Relaxed structures from a DFT study of interstitial Cu at the Al core of the perfect 60° dislocation in AlAs (F-43m)

They can include metastable forms and reference structures, such as a clean host or a free molecule. Learned potentials proposed many of the starting structures, and made any amorphous part.

The defect in the dipole's cell (Al288As288Cu, charge -2, net moment 1 μB), relaxed in r2SCAN:
577
Lattice="18.933 -19.7561 -0.9002 22.6942 19.7561 0.4501 0 0 16.0645" pbc="T T T"
Al 27.042 0.446 -0.268
As 24.795 -0.439 -0.245
As 23.004 -3.707 -0.013
Al 18.321 -2.869 -0.026
Al 25.316 -2.87 -0.002
As 20.871 -6.986 0.147
Al 23.179 -6.167 0.121
As 16.079 -3.744 0.069
As 30.253 -3.517 0.134
As 20.682 -16.868 0.205
Al 23.047 -16.039 0.203
As 23.201 -13.571 0.229
Al 25.558 -12.782 0.24
As 25.598 -10.297 0.214
Al 27.937 -9.463 0.248
Al 20.938 -9.445 0.213
As 27.918 -6.966 0.178
Al 16.254 -6.188 0.219
Al 30.241 -6.035 0.234
Al 16.204 -15.999 0.267
As 16.315 -13.554 0.329
Al 18.612 -12.726 0.263
As 18.635 -10.272 0.264
Al 14.055 -9.493 0.391
As 13.997 -7.063 0.397
Al 11.618 -3.011 0.424
Al 32.74 -2.629 0.401
As 11.117 -0.631 0.351
Cu 31.585 -0.206 0.438
As 11.769 -10.313 0.52
Al 9.451 -6.379 0.626
As 34.014 -0.405 0.61
As 40.535 -0.434 0.581
Al 36.252 0.567 0.605
As 7.132 -7.064 0.735
As 9.444 -3.993 0.752
As 36.603 2.969 0.787
Al 5.157 -2.841 0.887
Al 34.467 7.026 0.912
Al 1.255 0.45 1.04
Al 32.139 3.886 0.993
As 32.157 6.304 1.025
As 5.749 -0.427 1.08
Al 8.186 0.341 1.078
As 8.857 2.759 1.131
Al 29.835 10.277 1.116
As 11.33 6.014 1.232
Al 27.57 7.088 1.203
As 13.665 9.46 1.241
As 27.529 9.513 1.213
As 29.885 3.084 1.262
Al 11.36 3.469 1.251
As 25.321 6.176 1.324
Al 13.661 6.943 1.301
As 20.674 9.457 1.336
Al 16.011 10.29 1.305
Al 22.983 10.296 1.311
As 16.072 12.772 1.295
As 23.035 12.757 1.332
Al 18.43 13.584 1.341
Al 25.342 13.614 1.294
As 16.249 2.85 1.434
Al 25.479 3.72 1.413
As 18.408 6.162 1.377
Al 20.72 6.992 1.375
As 18.646 16.047 1.388
As 25.527 16.07 1.37
Al 21.023 16.897 1.404
As 14.412 -0.52 1.529
As 23.217 2.863 1.488
Al 18.561 3.694 1.469
Al 16.656 0.398 1.636
As 21.336 -0.436 1.724
Al 23.603 0.42 1.724
As 28.159 -0.408 1.794
As 19.503 -3.711 2.005
As 26.579 -3.674 2.05
Al 21.785 -2.875 1.968
As 24.377 -6.987 2.145
Al 19.692 -6.166 2.149
Al 14.908 -2.91 2.058
Al 28.92 -2.763 2.071
Al 19.574 -16.029 2.226
Al 22.056 -12.74 2.24
As 22.098 -10.273 2.224
Al 24.426 -9.459 2.214
As 17.41 -7.01 2.227
Al 26.702 -6.144 2.167
Al 30.213 0.799 2.183
As 17.257 -16.89 2.262
As 19.733 -13.568 2.265
As 29.115 -10.326 2.273
Al 17.48 -9.46 2.278
As 31.459 -6.893 2.264
Al 15.181 -12.745 2.351
As 15.194 -10.303 2.384
Al 12.853 -6.264 2.421
Al 33.835 -6.104 2.381
As 12.731 -3.845 2.415
As 33.99 -3.632 2.367
Al 10.621 -9.535 2.548
Al 36.428 -2.839 2.473
As 10.595 -7.13 2.609
As 37.172 -0.445 2.599
Al 39.493 0.426 2.61
Al 32.783 0.585 2.562
Al 6.043 -6.218 2.767
Al 8.439 -3.105 2.798
Al 35.489 3.769 2.818
As 6.126 -3.782 2.872
As 33.208 2.994 2.943
As 35.581 6.203 2.897
Al 31.011 7.101 3.046
As 9.014 -0.732 3.1
As 2.314 -0.407 3.053
Al 4.688 0.442 3.088
As 5.251 2.874 3.112
Al 7.681 3.63 3.138
As 30.99 9.515 3.103
Al 28.764 3.978 3.225
As 7.787 6.122 3.156
As 28.7 6.383 3.214
Al 10.159 6.908 3.222
Al 12.499 10.344 3.231
Al 26.406 10.316 3.245
As 12.665 2.737 3.291
As 14.883 6.137 3.331
Al 24.178 7.008 3.336
As 17.186 9.457 3.323
As 24.12 9.462 3.312
Al 19.517 10.284 3.343
As 19.579 12.752 3.349
As 26.432 12.757 3.287
Al 21.91 13.589 3.349
Al 13.13 0.272 3.438
As 26.614 2.887 3.422
Al 14.993 3.651 3.405
As 21.888 6.165 3.388
Al 17.215 6.979 3.373
As 22.12 16.05 3.406
Al 24.461 16.921 3.393
As 19.767 2.867 3.502
Al 22.054 3.705 3.484
As 17.877 -0.434 3.69
Al 20.149 0.417 3.701
As 24.754 -0.433 3.78
Al 27.002 0.439 3.752
As 22.999 -3.709 4.006
Al 18.322 -2.868 3.992
Al 25.307 -2.858 4.011
Al 23.175 -6.169 4.138
As 16.081 -3.742 4.086
As 30.352 -3.407 4.141
As 20.684 -16.867 4.229
Al 23.051 -16.034 4.224
As 23.209 -13.564 4.248
As 25.616 -10.276 4.231
Al 20.93 -9.454 4.229
As 20.866 -6.992 4.165
As 27.963 -6.914 4.192
Al 16.256 -6.186 4.236
Al 30.301 -5.963 4.241
Al 16.138 -16.051 4.274
As 16.289 -13.594 4.342
Al 25.567 -12.768 4.258
Al 18.589 -12.747 4.278
As 18.625 -10.288 4.28
Al 27.959 -9.43 4.263
Al 14.059 -9.486 4.406
As 14 -7.058 4.413
Al 11.615 -3.008 4.441
Al 32.93 -2.76 4.399
As 11.116 -0.628 4.37
As 11.774 -10.299 4.534
Al 9.451 -6.377 4.643
As 33.734 -0.408 4.57
As 40.524 -0.432 4.629
Al 36.065 0.414 4.588
As 7.132 -7.062 4.754
As 9.443 -3.992 4.77
As 36.535 2.852 4.789
Al 5.159 -2.842 4.905
Al 34.476 7.043 4.92
Al 30.372 0.835 5.012
Al 32.146 3.938 4.971
As 32.166 6.346 5.023
As 5.755 -0.429 5.098
Al 8.193 0.342 5.095
Al 1.249 0.451 5.072
As 8.86 2.76 5.149
Al 29.837 10.278 5.136
As 29.872 3.215 5.201
As 11.331 6.016 5.249
Al 11.361 3.47 5.268
As 25.321 6.188 5.346
Al 13.662 6.945 5.318
Al 27.569 7.102 5.252
As 13.667 9.463 5.257
As 27.528 9.524 5.252
Al 16.011 10.299 5.319
Al 22.987 10.293 5.329
As 16.067 12.785 5.302
As 23.038 12.754 5.348
Al 25.345 13.608 5.313
Al 25.47 3.734 5.409
As 18.411 6.162 5.394
Al 20.724 6.991 5.392
As 20.677 9.456 5.353
Al 18.427 13.593 5.353
As 18.627 16.06 5.39
As 25.53 16.065 5.387
Al 21.013 16.898 5.418
As 14.412 -0.519 5.546
As 16.252 2.851 5.452
As 23.216 2.866 5.511
Al 18.565 3.694 5.489
As 28.316 -0.308 5.741
Al 16.657 0.398 5.655
As 21.34 -0.433 5.755
Al 23.607 0.423 5.757
As 19.505 -3.71 6.023
As 26.614 -3.638 6.05
Al 21.787 -2.872 5.985
Al 14.907 -2.909 6.074
Al 28.952 -2.697 6.064
Al 19.553 -16.032 6.239
As 22.102 -10.268 6.239
Al 24.432 -9.446 6.229
As 17.412 -7.011 6.244
As 24.395 -6.97 6.158
Al 19.692 -6.166 6.166
Al 26.723 -6.115 6.176
As 17.225 -16.895 6.273
As 19.724 -13.57 6.279
Al 22.052 -12.737 6.254
As 29.12 -10.316 6.288
Al 17.479 -9.462 6.294
As 31.47 -6.875 6.28
Al 15.176 -12.749 6.363
As 15.195 -10.307 6.398
Al 12.852 -6.265 6.437
Al 33.854 -6.12 6.413
As 12.73 -3.846 6.43
As 34.021 -3.647 6.451
Al 36.455 -2.854 6.515
Al 32.517 0.664 6.461
Al 10.62 -9.538 6.564
As 10.594 -7.133 6.626
As 37.056 -0.437 6.631
Al 39.42 0.425 6.633
Al 6.043 -6.221 6.787
Al 8.437 -3.106 6.816
Al 35.477 3.761 6.806
As 6.125 -3.785 6.89
As 33.198 3.011 6.923
As 35.58 6.197 6.901
As 9.015 -0.734 7.117
As 2.321 -0.411 7.072
Al 4.694 0.441 7.105
As 5.254 2.874 7.13
Al 31.021 7.091 7.062
As 30.99 9.506 7.122
Al 7.684 3.633 7.154
Al 28.778 3.91 7.232
As 7.79 6.126 7.172
As 28.724 6.327 7.243
Al 10.162 6.914 7.237
Al 12.503 10.353 7.244
As 12.666 2.738 7.308
As 14.884 6.139 7.347
As 17.186 9.461 7.337
As 24.121 9.462 7.335
Al 26.407 10.316 7.28
As 26.431 12.756 7.312
As 26.603 2.917 7.437
Al 14.993 3.652 7.421
As 21.89 6.167 7.41
Al 17.215 6.982 7.387
Al 24.18 7.007 7.36
Al 19.517 10.285 7.357
As 19.578 12.754 7.36
Al 21.911 13.587 7.363
As 22.118 16.047 7.418
Al 24.461 16.918 7.407
Al 13.13 0.272 7.455
As 19.773 2.868 7.524
Al 22.061 3.708 7.507
As 17.879 -0.433 7.71
Al 20.151 0.419 7.725
Al 27.111 0.511 7.7
As 24.86 -0.412 7.782
As 23.021 -3.694 8.018
Al 18.32 -2.867 8.008
Al 25.336 -2.849 8.018
As 16.08 -3.743 8.102
As 20.673 -16.868 8.238
Al 23.044 -16.034 8.236
As 25.617 -10.273 8.245
Al 20.934 -9.449 8.244
As 20.876 -6.985 8.18
As 27.965 -6.91 8.206
Al 23.187 -6.158 8.151
As 30.339 -3.408 8.157
Al 16.121 -16.054 8.287
As 23.206 -13.564 8.261
Al 25.565 -12.766 8.272
Al 18.585 -12.747 8.293
As 18.628 -10.286 8.296
Al 27.96 -9.427 8.278
Al 16.254 -6.188 8.251
Al 30.302 -5.964 8.259
As 16.282 -13.596 8.357
Al 14.057 -9.492 8.42
As 13.998 -7.063 8.428
Al 32.878 -2.726 8.439
As 11.115 -0.63 8.385
As 11.772 -10.312 8.548
Al 11.616 -3.011 8.457
As 33.489 -0.309 8.548
As 40.503 -0.435 8.627
Al 35.912 0.439 8.604
Al 9.45 -6.38 8.66
As 7.132 -7.07 8.772
As 9.442 -3.995 8.786
As 36.508 2.856 8.796
Al 5.158 -2.843 8.922
Al 34.477 7.027 8.931
Al 32.185 3.909 8.972
As 32.166 6.32 9.043
As 5.761 -0.43 9.114
Al 8.198 0.341 9.112
Al 1.237 0.449 9.078
As 8.863 2.761 9.165
As 29.915 3.134 9.217
Al 29.839 10.27 9.155
Al 11.362 3.472 9.283
As 11.332 6.019 9.263
Al 13.662 6.948 9.332
Al 27.594 7.061 9.28
As 13.667 9.467 9.271
As 27.538 9.491 9.274
Al 16.015 10.292 9.339
Al 22.983 10.295 9.347
As 16.078 12.776 9.331
Al 25.342 13.612 9.332
As 18.408 6.164 9.411
As 25.33 6.186 9.37
Al 20.72 6.994 9.409
As 20.672 9.46 9.37
As 23.034 12.755 9.366
Al 18.438 13.582 9.375
As 18.645 16.045 9.424
As 25.527 16.067 9.405
Al 21.023 16.89 9.438
As 16.25 2.851 9.467
As 23.234 2.863 9.532
Al 18.562 3.696 9.504
Al 25.487 3.737 9.453
As 14.409 -0.521 9.562
Al 16.653 0.397 9.67
As 21.379 -0.426 9.763
As 28.263 -0.364 9.798
Al 23.659 0.423 9.759
As 19.511 -3.705 10.035
Al 21.793 -2.869 9.996
As 26.617 -3.647 10.071
Al 14.906 -2.911 10.09
Al 28.971 -2.754 10.121
Al 30.258 0.91 10.062
Al 19.55 -16.032 10.25
Al 24.433 -9.447 10.244
As 24.395 -6.97 10.174
Al 19.696 -6.161 10.179
Al 26.724 -6.123 10.194
As 17.219 -16.894 10.282
As 19.724 -13.57 10.293
Al 22.052 -12.737 10.269
As 22.102 -10.268 10.254
As 29.12 -10.315 10.303
Al 17.482 -9.458 10.308
As 17.414 -7.007 10.258
As 31.47 -6.873 10.298
Al 15.183 -12.742 10.381
As 15.197 -10.301 10.414
Al 33.853 -6.111 10.429
As 12.73 -3.848 10.447
Al 12.851 -6.268 10.452
As 34.017 -3.63 10.458
Al 36.456 -2.852 10.535
Al 10.62 -9.544 10.578
As 10.593 -7.139 10.641
As 37.025 -0.426 10.601
Al 39.404 0.428 10.625
Al 32.678 0.686 10.687
Al 6.043 -6.223 10.802
Al 8.439 -3.107 10.832
Al 35.514 3.78 10.832
As 6.126 -3.786 10.905
As 35.586 6.21 10.923
As 33.231 3.054 10.966
As 9.016 -0.735 11.136
As 2.321 -0.408 11.075
Al 4.694 0.443 11.114
As 5.253 2.876 11.14
Al 31.031 7.077 11.085
As 30.991 9.492 11.139
Al 7.683 3.634 11.167
As 7.79 6.127 11.186
As 12.665 2.736 11.323
Al 28.852 3.833 11.323
As 28.751 6.262 11.275
Al 10.162 6.915 11.252
As 24.119 9.461 11.35
Al 26.408 10.311 11.287
Al 12.504 10.353 11.261
As 26.432 12.752 11.324
Al 14.991 3.651 11.435
As 14.882 6.138 11.361
As 21.888 6.165 11.422
Al 17.212 6.981 11.405
Al 24.177 7.007 11.377
As 17.184 9.46 11.359
Al 19.515 10.285 11.378
As 19.577 12.753 11.388
Al 21.909 13.588 11.383
As 22.119 16.047 11.443
Al 24.459 16.922 11.425
Al 13.127 0.27 11.47
As 19.77 2.867 11.534
As 26.639 2.903 11.473
Al 22.058 3.705 11.519
As 17.883 -0.434 11.718
Al 20.157 0.418 11.726
As 24.858 -0.424 11.82
Al 27.107 0.492 11.804
As 23.011 -3.699 12.031
Al 18.323 -2.868 12.021
Al 25.325 -2.865 12.039
As 16.081 -3.743 12.116
As 20.678 -16.866 12.247
Al 23.047 -16.034 12.249
As 20.873 -6.986 12.194
As 27.963 -6.916 12.225
Al 23.182 -6.162 12.166
As 30.341 -3.422 12.204
Al 16.145 -16.046 12.311
As 23.207 -13.563 12.275
Al 25.566 -12.768 12.288
Al 18.593 -12.743 12.31
As 18.629 -10.284 12.311
As 25.616 -10.276 12.261
Al 20.934 -9.449 12.26
Al 27.959 -9.433 12.297
Al 16.255 -6.187 12.265
Al 30.302 -5.979 12.287
As 16.291 -13.588 12.375
Al 14.055 -9.492 12.436
As 13.998 -7.063 12.443
As 11.117 -0.632 12.405
Al 11.615 -3.013 12.473
Al 32.895 -2.774 12.486
As 11.768 -10.313 12.565
As 33.65 -0.381 12.633
As 40.513 -0.43 12.614
Al 9.45 -6.383 12.675
Al 36.034 0.439 12.65
As 7.132 -7.073 12.786
As 9.442 -3.997 12.803
As 36.536 2.869 12.824
Al 5.16 -2.841 12.935
Al 32.177 3.891 13.026
Al 34.472 7.026 12.953
As 5.757 -0.428 13.127
Al 8.194 0.342 13.127
Al 1.243 0.453 13.08
As 32.161 6.304 13.073
As 8.86 2.76 13.179
Al 29.839 10.266 13.169
As 29.99 2.914 13.305
Al 11.361 3.47 13.298
As 11.331 6.016 13.278
Al 13.661 6.945 13.347
Al 27.59 7.058 13.28
As 13.666 9.463 13.287
As 27.537 9.489 13.278
Al 25.341 13.615 13.342
As 18.407 6.16 13.425
As 25.327 6.179 13.38
Al 20.718 6.991 13.423
As 20.673 9.456 13.385
Al 16.009 10.301 13.357
Al 22.982 10.294 13.362
As 16.065 12.789 13.354
As 23.036 12.755 13.381
Al 18.426 13.595 13.395
As 25.529 16.069 13.418
As 16.249 2.849 13.481
As 23.224 2.861 13.541
Al 18.56 3.693 13.517
Al 25.48 3.727 13.472
As 18.627 16.062 13.456
Al 21.013 16.898 13.458
As 14.412 -0.522 13.575
Al 16.656 0.396 13.681
As 21.353 -0.433 13.772
Al 23.623 0.419 13.773
As 28.338 -0.367 13.869
Al 21.79 -2.873 14.014
As 19.508 -3.707 14.052
As 26.586 -3.664 14.084
Al 14.907 -2.912 14.105
As 24.382 -6.98 14.189
Al 19.696 -6.162 14.195
Al 26.709 -6.14 14.211
Al 28.93 -2.783 14.158
As 17.248 -16.887 14.302
Al 19.57 -16.027 14.266
As 19.731 -13.566 14.31
Al 22.056 -12.738 14.285
As 22.099 -10.27 14.269
As 29.116 -10.327 14.321
Al 17.486 -9.452 14.324
Al 24.428 -9.455 14.26
As 17.414 -7.004 14.274
As 31.46 -6.895 14.322
Al 15.197 -12.728 14.398
As 15.201 -10.29 14.43
Al 12.851 -6.27 14.469
Al 33.834 -6.103 14.46
As 12.73 -3.85 14.462
As 33.983 -3.627 14.528
Al 10.618 -9.547 14.597
Al 36.425 -2.836 14.575
As 37.135 -0.433 14.63
Al 39.473 0.43 14.637
Al 30.356 0.76 14.584
As 10.593 -7.14 14.658
Al 32.996 0.682 14.732
Al 6.043 -6.219 14.814
Al 8.438 -3.105 14.847
As 6.126 -3.782 14.92
Al 35.547 3.814 14.856
As 35.598 6.237 14.943
As 33.267 3.082 15.008
As 2.316 -0.406 15.087
Al 4.689 0.443 15.128
Al 31.02 7.075 15.106
As 9.014 -0.732 15.151
As 5.251 2.875 15.156
Al 7.681 3.63 15.183
As 7.787 6.122 15.202
As 30.988 9.491 15.156
As 12.665 2.737 15.339
Al 28.827 3.839 15.287
As 28.736 6.268 15.267
Al 10.159 6.908 15.268
Al 12.5 10.342 15.278
Al 26.402 10.321 15.288
As 26.43 12.761 15.334
As 14.882 6.137 15.378
As 21.885 6.164 15.435
Al 17.213 6.979 15.419
Al 24.174 7.005 15.388
As 17.185 9.457 15.371
As 24.118 9.461 15.362
Al 19.515 10.284 15.391
As 19.578 12.751 15.396
Al 21.909 13.59 15.396
Al 24.461 16.923 15.438
Al 13.132 0.271 15.485
As 19.766 2.865 15.548
As 26.622 2.879 15.474
Al 14.991 3.651 15.451
Al 22.053 3.705 15.532
As 22.122 16.05 15.452
As 17.875 -0.436 15.734
Al 20.146 0.416 15.742
